According to HSE06, sulvanite-type copper niobium sulfide has a computed least direct gap of 3.12 eV and a computed band gap with spin-orbit coupling of 2.60 eV.
According to r2SCAN0, SnGeF6 in I4/mcm (non-spin-polarized) has a computed least direct gap of 6.08 eV and a density of 3.57 g/cm³.